[DFT (PBEsol)] ordered Ta₀.₅Nb₀.₅P (Imm2), neutral niobium vacancy, vs. pure elements, 36 atoms/cell (remark: doubtful): formation energy = 4.84 eV
[PBE0@PBE] cubic BZO (Pm3̄m), arsenic-for-oxygen substitution, 4.17% As-doped: calculated gap between filled and empty levels = 1.823 eV, net spin moment of the cell = 1 μB, largest spin moment on one atom = 0.259 μB
[DFT (PBE)] BePbAsP (R3m) (remark: doubtful: it includes the strain energy of another functional's geometry): energy of mixing from BePbAs2 and BePbP2 in the R3m structure = 24.59 meV/atom
[DFT (LDA)] HfW₂CrN₂ (1 1 0) surface (P4mm), film thickness 8.6 Å (remark: doubtful): work function = 4.06 eV
[DFT (LDA)] HfZr₂N₃ (Immm) (remark: doubtful: it includes the strain energy of another functional's geometry): energy of mixing from HfN and ZrN in the Fm-3m structure = -3.771 meV/atom
[DFT (PBE)] EuGe2-type barium silicide (112̄0) surface, film thickness 10.2 Å: mean distance to the nearest neighbour = 2.741 Å, distance between the film's outermost nuclei = 8.819 Å, shortest distance between two atoms = 2.373 Å
[DFT (r2SCAN)] MgCr₂O₄ (magnesium chromite) (I4₁/amd), silver-for-magnesium substitution, 1 out of 4: lattice constant a = 5.941 Å, lattice constant c = 8.403 Å, mean distance from the doped site to its 4 nearest neighbours = 2.139 Å, change in volume per atom = 2.307 %
[PET-OMAD-S (machine-learned potential)] HfSn2SiO8 (Cmm2), Ga substituting for Sn (site 1 of 2), 1 in 8: substitution energy = 0.67 eV
[PET-MAD-S 1.6 (machine-learned potential)] WNbS₃Te (P3m1), neutral sulfur vacancy (site 2 of 3), vs. pure elements, 24 atoms/cell (remark: doubtful: it includes the strain energy of another functional's geometry): formation energy = 3.79 eV
[DFT (PBE)] HfPtGe₂ (1 0 0) surface (Pmn2₁), film thickness 5.8 Å: work function = 4.34 eV
[DFT (PBE)] Al₂Cu, (100)-cut slab, about 13 Å thick, with iridium in place of the outermost copper: density of states within about 0.2 eV of the Fermi level = 0.390 states/eV per atom
[PET-OMat-S (machine-learned potential)] Ti₅NbN₆ (P3̄m1): bulk modulus = 276 GPa